First-principles data

YRh4Ge2 [P42/mnm] by optB88-vdW (remark: doubtful: it includes the strain energy of another functional's geometry) → formation energy per atom -0.61 eV atom⁻¹
SrAgIn [P-62m, No. 189] by PET-OMAD-S (machine-learned potential) → formation energy per atom -0.38 eV atom⁻¹
ordered HgS0.6Se0.4 [C2, No. 5] by DFT (r2SCAN) → formation energy per atom -0.24 eV atom⁻¹
CsRb2Ag3Bi2 [R-3m] by PBEsol+D3(BJ) (remark: doubtful: it includes the strain energy of another functional's geometry) → formation energy per atom -0.17 eV atom⁻¹
CaZrNb2O8 [I-4m2, No. 119] by DFT-PBEsol → formation energy per atom -2.94 eV atom⁻¹
Cs2PtSSe [Imm2] by SevenNet-0 (machine-learned potential) → formation energy per atom -0.90 eV atom⁻¹
NbMoS3Se [Pm], sheet, 1 layer by TM (remark: doubtful: it includes the strain energy of another functional's geometry) → formation energy per atom -0.96 eV atom⁻¹
ZrMn2B2 [I4/mmm] by hybrid DFT (HSE06) (remark: doubtful: it includes the strain energy of another functional's geometry) → formation energy per atom -0.17 eV atom⁻¹
CaAlGaB2O7 [R3c, No. 161] by SCAN (remark: doubtful: it includes the strain energy of another functional's geometry) → formation energy per atom -2.87 eV atom⁻¹
YNiIn2 [Cmcm, No. 63] by DFT (LDA) (remark: doubtful: it includes the strain energy of another functional's geometry) → formation energy per atom -0.52 eV atom⁻¹
Ti5WMn4 [P4/mmm] by DFT (r2SCAN) → formation energy per atom -0.02 eV atom⁻¹
Co5Pd [P-3m1, No. 164] by DFT-PBEsol → formation energy per atom 0.06 eV atom⁻¹